Simulation summary

According to r2SCAN, AlH3 (Cmcm) (at 600 K) has a lattice thermal conductivity within one 100 nm grain (a) of 9.9 W/(m K), a lattice thermal conductivity within one 100 nm grain (b) of 8.4 W/(m K) and a lattice thermal conductivity within one 100 nm grain (c) of 14 W/(m K).

According to r2SCAN, rhombohedral CuNO$_{3}$ (cuprous nitrate) (R$\bar{3}$c) (remark: without LO-TO splitting) has a top optical phonon of 1275 cm⁻¹.

At the r2SCAN level, rhombohedral MgS (magnesium monosulfide) (R3m) shows a powder d of 0.65 pm/V, a largest d with pump and harmonic polarised alike of 0.89 pm/V and a Miller ratio of 0.031 pm/V.

At the HSE06 level, orthorhombic SrYCuSe$_{3}$ (Cmcm) shows an electronic permittivity of 6.31, a refractive index of 2.51, a birefringence of 0.146, a reflectance below the gap of 0.185 and an electronic polarisability of 22.4 Å³ per formula unit.

At the r2SCAN level, the inner-shell 2p electrons of Ti atoms in hexagonal TiCr$_{2}$AlC$_{2}$ (chromium titanium aluminium carbide) (P6$_{3}$/mmc) (reference: titanium, in space group 194) shows a binding energy from the Fermi level of 454.14 eV, a binding energy shift of 0.34 eV, an initial state part of the shift of -0.15 eV and a screening part of the shift of 0.48 eV.

At the r2SCAN level, MAX-phase Ti$_{2}$GaC shows a mean linear thermal expansion (1000 K) of 8.9 ppm/K and a mean linear thermal expansion (1300 K) of 9.0 ppm/K.

At the HSE06 level, electrons in In4GeS4 (Pa-3) shows a Seebeck coefficient at 300 K (doping 1e+18 per cm³) of -267 μV/K, a Seebeck coefficient at 300 K (doping 1e+19 per cm³) of -102 μV/K and a Seebeck coefficient at 300 K (doping 1e+20 per cm³) of -26 μV/K.

According to r2SCAN + SOC, rhombohedral AgBiSe2 (R-3m) (remark: The undoped crystal's own electrons and holes change the coefficient by 10 μV/K or more up to 10¹⁸ per cm³ at 300 K, up to 10¹⁹ at 600 K and up to 10²⁰ at 900 K, and the second set's often at heavier doping and lower temperature too. Those values hang on the gap, and on giving electrons and holes the same relaxation time. r2SCAN usually makes a gap too narrow. HSE06 gives these bands a gap of 0.38 eV) has a undoped Seebeck coefficient with scattering by density of states (300 K) of -310 μV/K, a undoped Seebeck coefficient with scattering by density of states (600 K) of -152 μV/K and a undoped Seebeck coefficient with scattering by density of states (900 K) of -84 μV/K.

At the r2SCAN+U level, trigonal BaFeRhO$_{6}$ (P312) (at a temperature of 600 K) shows a cubic forces at classical thermal displacements percent of harmonic of 22, a four phonon percent of heat carrying phonons scattering of 12 and a tunnelling percent of conductivity of 12.

At the r2SCAN level, hexagonal Dy$_{3}$CuGeS$_{7}$ (P6$_{3}$) (at a temperature of 300 K) shows a frequency below which heat is carried (50%) of 36 cm-1 and a frequency below which heat is carried (90%) of 76 cm-1.

According to r2SCAN, monoclinic Li$_{3}$Sc(BO$_{3}$)$_{2}$ (P2$_{1}$/c) (at a temperature of 600 K) has a lattice thermal conductivity within one 100 nm grain (a) of 3.0 W/(m K), a lattice thermal conductivity within one 100 nm grain (b) of 2.3 W/(m K) and a lattice thermal conductivity within one 100 nm grain (c) of 2.6 W/(m K).

According to r2SCAN+U, orthorhombic GdMnGe$_{2}$O$_{7}$ (Cmme) has a nearest neighbours (Ge–O) of 1.73 Å, a nearest neighbours (Mn–O) of 1.92 Å and a nearest neighbours (Gd–O) of 2.36 Å.

According to HSE06 + SOC, n-type carriers in h-magnesium monoxide has a highest power factor over relaxation time (300 K) of 2.6 ×10¹⁰ W/(m K² s), a highest power factor over relaxation time (600 K) of 7.1 ×10¹⁰ W/(m K² s) and a highest power factor over relaxation time (900 K) of 13 ×10¹⁰ W/(m K² s).

At the r2SCAN level, double perovskite Sr$_{2}$HoSbO$_{6}$ shows a mean phonon frequency (Sr) of 130 cm-1, a mean phonon frequency (Ho) of 153 cm-1, a mean phonon frequency (Sb) of 251 cm-1 and a mean phonon frequency (O) of 405 cm-1.

According to r2SCAN+U and HSE06, MgV5O10 (P1) (remark: signs depend on the cell's orientation) has a piezoelectric stress coefficient (e11) of -0.04 C/m², a piezoelectric stress coefficient (e12) of 0.52 C/m², a piezoelectric stress coefficient (e13) of 0.27 C/m², a piezoelectric stress coefficient (e14) of 0.05 C/m², a piezoelectric stress coefficient (e15) of -0.42 C/m² and a piezoelectric stress coefficient (e16) of -0.14 C/m².

According to r2SCAN, tetragonal La$_{2}$SeSF$_{2}$ (P4mm) (remark: signs depend on the cell's orientation) has a Pockels coefficient (r13) of -0.90 pm/V, a Pockels coefficient (r33) of 0.75 pm/V and a Pockels coefficient (r51) of -0.35 pm/V.